Al7Ti (#225), neutral titanium vacancy, 32-atom cell | HSEsol | density of states N(E) averaged over approximately EF ± 0.4 eV 0.428 states/eV per atom
Pt2Se10Ta2Zr (#164) | OFR2 | density of states N(E) averaged over approximately EF ± 0.4 eV 0.296 states/eV per atom
CuNi2Zn5 (#139), palladium substituting for copper, 1 in 4 | GGA-PBEsol | density of states N(E) averaged over approximately EF ± 0.4 eV 0.406 states/eV per atom
GeLaNRu2 (#63) | MS0 | density of states N(E) averaged over approximately EF ± 0.4 eV 0.493 states/eV per atom
Cu10ScZr (#47) | optPBE-vdW | density of states N(E) averaged over approximately EF ± 0.4 eV 0.658 states/eV per atom
Co3Ni (P63/mmc) | GGA-PBEsol | density of states N(E) averaged over approximately EF ± 0.4 eV 0.831 states/eV per atom | near-EF spin polarization -53.37 % | highest spin moment of any atom 1.691 Bohr magnetons
BaGaMg (#129), silver substituting for magnesium, 1 in 8 | GGA-PBEsol | density of states N(E) averaged over approximately EF ± 0.4 eV 0.758 states/eV per atom
MnRh2Sb (I4/mmm), Re substituting for Mn, 1 in 8 | GGA-PBEsol (remark: doubtful) | density of states N(E) averaged over approximately EF ± 0.4 eV 0.539 states/eV per atom | near-EF spin polarization 16.20 % | total magnetic moment per cell 28.41 Bohr magnetons | highest spin moment of any atom 3.689 Bohr magnetons
Bi6Sb3AsSe4 (P1) | DFT-LDA | density of states N(E) averaged over approximately EF ± 0.4 eV 0.321 states/eV per atom
C2SiZr4 (#63), chlorine substituting for carbon, 1 in 8 | r²SCAN | density of states N(E) averaged over approximately EF ± 0.4 eV 0.422 states/eV per atom
Y3Sc3IrTe2 (P31m), neutral Ir interstitial, 27-atom cell | BLYP | density of states N(E) averaged over approximately EF ± 0.4 eV 0.860 states/eV per atom
CHf6N2 (#162), neutral carbon self-interstitial, 27-atom cell | optB88-vdW | density of states N(E) averaged over approximately EF ± 0.4 eV 0.565 states/eV per atom